Within rev-vdW-DF2, NiI2 surface species on a NiAl(100) slab with aluminum termination (remark: this method missed its lab check on binding energies) is found to have a harmonic free energy of adsorption at 10 Pa (200 °C) of -4.13 eV, a harmonic free energy of adsorption at 10 Pa (300 °C) of -3.86 eV and a harmonic free energy of adsorption at 10 Pa (400 °C) of -3.59 eV.
Within optB86b-vdW on r2SCAN geometries, vacancy-mediated Rh diffusion in niobium subnitride (space group P-31m) (substitutional on the Nb site, paired with V_Nb) (remark: the same calculation in r2SCAN missed its lab check) is found to have an activation energy of diffusion at a fixed vacancy concentration of 2.45 eV.
Within optB88-vdW//rev-vdW-DF2, the elementary step HCHO* ⟶ HCO* + H* on a Ru(0001) surface precovered with hexafluoroacetylacetonate at 1.3 nm⁻² (1.59 nm² cell, hfac: hexafluoroacetylacetonate) (remark: the same calculation in rev-vdW-DF2 missed its lab check on clean surfaces' barriers; any barrier to entering the layer is left out) is found to have an energy of the transition state relative to the gas-phase reactant of -1.23 eV.
an intermediate of the gas-phase protolysis Ru(CH3)Cp(CO)2 + CH3OH → Ru(CH3O)Cp(CO)2 + CH4 (singlet, in which the incoming O or N is bound to a CO's carbon) was studied in ωB97X-D3(BJ), where its H-C distance (bond that the reaction forms) equals 1.10 Å and its H-C Mayer bond order (bond that the reaction forms) equals 0.94.
gaseous RhCp(NCMe) (name: (acetonitrile)(cyclopentadienyl)rhodium) was studied in ωB97M-V//ωB97X-D3(BJ) (remark: not checked against measurements), where its vertical ionization energy equals 7.53 eV, its adiabatic ionization energy (the cation is rearranged) equals 5.89 eV, its vertical electron affinity equals 0.72 eV and its anion vertical detachment energy equals 1.45 eV.
Within r²SCAN, a defect pair of a Te-for-P substitution and a P vacancy (TeP–VP) in gallium monophosphide (ground-state configuration in each charge state) (remark: not checked against measurements) is found to have a relaxation volume (charge +2, Fermi level at the valence band top) of 12.0 Å³, a relaxation volume (charge +2, Fermi level at the conduction band bottom) of 5.9 Å³, a slope of the formation energy with tensile biaxial strain in the (001) plane (charge +2, Fermi level at the valence band top, minimum over orientations) of -100 meV/%, a slope of the formation energy with tensile biaxial strain in the (001) plane (charge +2, Fermi level at the valence band top, maximum over orientations) of -28 meV/%, a slope of the formation energy with tensile strain under uniaxial stress along [110] (charge +2, Fermi level at the valence band top, minimum over orientations) of -63 meV/% and a slope of the formation energy with tensile strain under uniaxial stress along [110] (charge +2, Fermi level at the valence band top, maximum over orientations) of 36 meV/%.
A defect pair of a C-for-N substitution and a Mg-for-Al substitution (CN–MgAl) in aluminium nitride (charge -1, spin 1/2, about C3v symmetry, nucleus: Al with 4 N at 1.88 to 1.90 Å, 4.25 Å from the atom with the most spin, mean of 6 alike) was studied in HSE (remark: the isotropic part lacks core polarization), where its principal ²⁷Al hyperfine value (smallest in size) equals 0.16 MHz, its principal ²⁷Al hyperfine value (middle in size) equals 0.53 MHz and its principal ²⁷Al hyperfine value (largest in size) equals 1.60 MHz.
Within PBEsol ΔSCF on HSE06 geometries, an added S atom (bonded to 1 Ga at 2.28 Å and 1 In at 2.46 Å with an angle of 110°; 1.0 Å into the In0.5Ga0.5As from the interface) at an As dangling bond (backed by one As, one Ga and one In) with S in place of the As (charge -2; 1.0 Å into the In0.5Ga0.5As from the interface) in a stack of Al2O3 on In0.5Ga0.5As(001) (As-term.) (remark: atoms' shifts narrowly missed their lab check; one small model of the interface; the alloy is an ordered stand-in; includes a wider rearrangement of the stack) is found to have a core-level S 2p3/2 binding energy (from the valence band maximum of In0.5Ga0.5As, calibrated to one measured line) of 160.57 eV.
Within r2SCAN with semicore states, an O atom (bonded to 1 Ga and 3 Zn at 1.88 to 2.11 Å) in non-crystalline In–Ga–Zn oxide with [In]:[Ga]:[Zn] = 1:3:6 (quenched structure 5, no defects) (remark: such values missed their lab check; a learned potential made the glass) is found to have a quadrupole coupling C_Q of ¹⁷O of -1.86 MHz.
Within binary-encounter-Bethe (BEB) theory on G0W0 levels//ωB97X-D3(BJ), gaseous SOCl2 (name: thionyl chloride) (remark: not checked against measurements) is found to have a total electron-impact ionization cross section at 12 eV of 0.0685 Å², a total electron-impact ionization cross section at 15 eV of 1.20 Å², a total electron-impact ionization cross section at 20 eV of 3.62 Å², a total electron-impact ionization cross section at 30 eV of 7.21 Å², a total electron-impact ionization cross section at 50 eV of 10.3 Å² and a total electron-impact ionization cross section at 70 eV of 11.0 Å².
An Os-for-Ti substitution (OsTi) in rutile (titanium(IV) oxide) (charge +3, spin 1/2, about D2h symmetry, nucleus: O with 1 Os at 1.88 Å and 2 Ti at 2.07 to 2.09 Å, 1.88 Å from the atom with the most spin, mean of 4 alike) was studied in PBEsol on HSE06 geometries, where its isotropic ¹⁷O hyperfine coupling a equals -0.46 MHz, its axial ¹⁷O hyperfine coupling b (A∥ = a + 2b) equals -13.4 MHz, its quadrupole coupling eQVzz/h of ¹⁷O equals -1.93 MHz and its net spin on the atom (in its Voronoi cell) equals 0.084 electrons.
a Pca2_1 ZrO2 (111) slab in vacuum (6 cation layers) (polar axis c, with 1 × (OH⁻ added on the positive face and H⁺ added on the negative face), doped with 1 Ge for Zr per 46 Å² cell, dopants in the middle layers) was studied in r2SCAN+rVV10 (remark: not checked against measurements), where its solution energy (taking up rutile GeO2 and giving off monoclinic ZrO2) equals 1.147 eV per Ge.
A C atom (bonded to 3 H and C; one of 2 alike) of intact adsorbed iPrOH on (110) surface of molybdenum with a 2×1 superstructure of oxygen in threefold hollows at half-monolayer coverage (surface coverage 0.89 nm⁻²) was studied in PBEsol ΔSCF on r2SCAN+rVV10 geometries (remark: not checked against measurements; the hole is probably overscreened in this small cell), where its core-level C 1s binding-energy shift (relative to C bonded to 3 H and C in gaseous iPrOH, a mean over 2 such atoms, after adding the adsorbate-free surface's work function) equals -0.20 eV.
The reaction Si-H + HCl → Si-Cl + H2 of one molecule with one Si-H bond in silicon-rich hydrogenated amorphous silicon nitride (SiN:H) with 13% H (modelled as Si52N56H16) (at one 1.48 Å bond picked as typical, with the attacked Si bonded to 1 H and 3 N, and the leaving H to 1 Si, before the molecule comes) was studied in r2SCAN+rVV10 (remark: the glass is a bond-switching model), where its Bader charge of the attacked Si equals 3.01 e and its Bader charge of the leaving H equals -0.68 e.
Within collision-limit rate theory on CCSD(T)//ωB97X-D3(BJ), the gas-phase formation of Sc(PH2)Br2 and HBr from ScBr3 and PH3 by protonolysis (remark: the same calculation in ωB97M-V missed its lab check on rates; no saddle was found, and the real rate may be far lower) is found to have a log10 of an upper bound on the rate constant in cm³ molecule⁻¹ s⁻¹ (100 °C, high-pressure limit) of -30.6, a log10 of an upper bound on the rate constant in cm³ molecule⁻¹ s⁻¹ (200 °C, high-pressure limit) of -25.9, a log10 of an upper bound on the rate constant in cm³ molecule⁻¹ s⁻¹ (300 °C, high-pressure limit) of -22.7 and a log10 of an upper bound on the rate constant in cm³ molecule⁻¹ s⁻¹ (400 °C, high-pressure limit) of -20.5.
2H-MoS2 (P63/mmc) with Si on 2.08% of the S sites (7.7×10²⁰ cm⁻³) (bulk layered crystal, periodic array of neutral dopants, at the undoped r2SCAN+rVV10 lattice, no spin-orbit coupling) was studied in r2SCAN on r2SCAN+rVV10 geometries (remark: not checked against measurements; the valence band edge is ill-defined), where its calculated mean energy of the impurity band in the gap (above the valence band edge) equals 0.20 eV, its calculated bottom of the impurity band in the gap (above the valence band edge) equals 0.12 eV, its calculated top of the impurity band in the gap (above the valence band edge) equals 0.37 eV, its filling of the impurity band in the gap equals 0.0 %, its share on Si of the impurity band in the gap equals 21 % and its share on Si's neighbors of the impurity band in the gap equals 23 %.
Within r²SCAN, an N vacancy near the interface of pseudomorphic Al0.25Ga0.75N on GaN(0001) (1.6 Å into the GaN from interface 1, the Ga face, (0001), of GaN against Al0.25Ga0.75N, total charge +2, reaction: H in the N vacancy → the vacancy + H on a nearby anion) (remark: one path at one site in one model; not checked against measurements) is found to have a forward barrier of 2.28 eV, a reverse barrier of 0.88 eV and a reaction energy (final less initial state) of 1.40 eV.
Within transition-state theory on RPBE with r2SCAN+rVV10's prefactor, a Cr monomer on Ta(100) (remark: the same calculation in r2SCAN+rVV10 missed its lab check on barriers; functionals disagree on its spin) is found to have a rate per path of hopping in the easiest direction (25 °C) of 0.00013 s⁻¹, a rate per path of hopping in the easiest direction (100 °C) of 0.26 s⁻¹, a rate per path of hopping in the easiest direction (250 °C) of 1500 s⁻¹ and a rate per path of hopping in the easiest direction (400 °C) of 180000 s⁻¹.
Within r2SCAN+rVV10//rev-vdW-DF2, the reaction Rh(cod)(Cp)* → Rh(Cp)* + cod* on Rh(111) precovered with 7.6 O per nm² (1.57 nm² cell, cod: 1,5-cyclooctadiene) (remark: the same calculation in rev-vdW-DF2 missed its lab check on clean surfaces' barriers; the layer has a lower arrangement that the search missed; the saddle has no imaginary mode on a rigid slab; the energy of spin polarization is rev-vdW-DF2's; the search may have missed a lower arrangement of the layer; DFT didn't follow the whole path; the slab's lower magnetic state isn't used) is found to have an energy of the transition state relative to the gas-phase reactant of 0.30 eV.
Within r2SCAN+rVV10, an O atom (bonded to C, and to 2 In of the surface) of intact adsorbed HCOOH on bixbyite In2O3 exposing an adsorbate-free (111) plane (surface coverage 0.56 nm⁻²) (remark: at best metastable, as a reacted form is lower; a bond of the surface opens) is found to have a bond length O-C of 1.43 Å, a shortest bond length O-In (to the surface) of 2.17 Å, a longest bond length O-In (to the surface) of 2.19 Å and a height above the adsorbate-free surface's top heavy atom of 0.1 Å.
An ordered alloy with Mg on 1 of 16 Cu sites in Cu (space group Fm-3m) (neutral Cu15Mg cell of symmetry Im-3m) was studied in GGA-PBEsol, where its mean lattice constant a (of the host's cell) equals 3.599 Å.
Within RPBE//r2SCAN+rVV10, a neutral In atom on Si's site in strained H:Si(001)-2×1 (ε∥ = −1.5%) (simulation cell of area 2.29 nm²) (remark: r2SCAN+rVV10 missed its lab check) is found to have a segregation energy from the ninth atomic layer to the sixth atomic layer (negative if favourable) of -0.02 eV and a segregation energy from the ninth atomic layer to the top atomic layer, with that site's H gone to the gas as ½ H2 (negative if favourable) of -0.68 eV.
Within DD-RSH-CAM, Zr on Al's site in MgAl2O4 spinel (space group Fd-3m) is found to have a distance from the Zr atom to its nearest neighbour, O (charge +1) of 2.05 Å, a displacement of the Zr atom from the lattice site (charge +1) of 0.00 Å, a distance from the Zr atom to its nearest neighbour, O (charge 0) of 2.08 Å, a displacement of the Zr atom from the lattice site (charge 0) of 0.00 Å, a distance from the Zr atom to its nearest neighbour, O (charge -1) of 2.17 Å and a displacement of the Zr atom from the lattice site (charge -1) of 0.07 Å.
Within transition-state theory on HSE06-D3(BJ)//r2SCAN+rVV10, the reaction O-H* + AlEt3 → O-AlEt2* + C2H6 (first ligand exchange) on a-InGaZnO4 (6.9 OH/nm²) (simulation cell of area 1.16 nm²) (remark: r2SCAN+rVV10 missed its lab check on barriers; one patch of a glass that a learned potential made) is found to have a log10 of the rate constant of crossing the barrier in s⁻¹ (from the adsorbed state, 100 °C) of 7.4, a log10 of the rate constant of crossing the barrier in s⁻¹ (from the adsorbed state, 200 °C) of 8.5, a log10 of the rate constant of crossing the barrier in s⁻¹ (from the adsorbed state, 300 °C) of 9.2 and a log10 of the rate constant of crossing the barrier in s⁻¹ (from the adsorbed state, 400 °C) of 9.7.